Simulation summary

Within r2SCAN, Ru4Hf3Er (Im-3m) is found to have a volume of 17.2 Å³/atom.
Within G₀W₀@r²SCAN, BPO3 (R3) is found to have a calculated least direct gap by G0W0 with spin-orbit coupling of 7.79 eV and a calculated excess of the least direct gap over the band gap by G0W0 with spin-orbit coupling of 0.61 eV.
Within r2SCAN, the (11-23) surface of Ca2Rh3In (R-3m) is found to have a work function of 3.53 eV.
Within strained cells' levels (r²SCAN, without spin-orbit coupling), indium sulphide (P3_112) (temperature: 300, bands: hse06, carriers: electrons, doping: 19) is found to have an electrons' deformation potential of 0.5 eV.
BaNaBr3 (Cmcm) was studied in r2SCAN, where its density equals 4.13 g/cm³, its energy above competing phases equals 17 meV/atom and its cohesive energy equals 3.66 eV/atom.
NaCa2Y2AsS4 (C2/m) was studied in r²SCAN+rVV10, where its volume equals 23.0 Å³/atom.
Within r²SCAN+rVV10, Pd2Li4GeTe (P-4m2) is found to have a shear modulus of 28 GPa and a Young's modulus of 73 GPa.
HfLu3Te4 (Pm-3m) was studied in r²SCAN+rVV10, where its bulk modulus equals 75 GPa.